First-principles data

N on O's site near the interface of amorphous Al2O3 on amorphous InGaZn4O7 (1.0 Å into the amorphous InGaZn4O7 from interface 1, at a site bonded to 1 Al + 2 Ga + 1 Zn) was studied in HISS (remark: one site in one model; a nearby site is lower; a lower state of another sort isn't counted; includes a wider rearrangement of the stack; not converged with the cell's size; an unsure charge correction; the same calculation in HSE06 missed its lab check), where its effective correlation energy U_eff at charge state +4 equals -0.19 eV.